Formula  System  Method  Remark  Result
sinoite (disilicon dinitride oxide)  silicon monovacancy (V_Si), net magnetization 1 μB (q = -3), 0 μB (q = -4)  HISS  an unsure charge correction  mass-weighted displacement ΔQ between the charge states (-3/-4) 1.60 amu^½ Å; largest displacement of an atom between the charge states (-3/-4) 0.20 Å
monoclinic zirconium dioxide  tellurium substitutional on oxygen (Te_O), 3-coordinate O site, mean O–Zr bond length 2.09 Å, spin-only moments 1 μB (charge +3) and 0 μB (charge +2), charge +3 in a higher-lying local minimum  DD-r²SCAN  it has rearranged away from the named sites; one charge is never the lowest (negative U)  mass-weighted displacement ΔQ between the charge states (+3/+2) 2.22 amu^½ Å; largest displacement of an atom between the charge states (+3/+2) 0.21 Å